First-principles data

PBEsol gives tetragonal Fe₂Co₃Ni₃ in P4mm a formation energy of -0.04 eV per atom. PBEsol gives tetragonal CoAg in P4mm a formation energy of 0.31 eV per atom.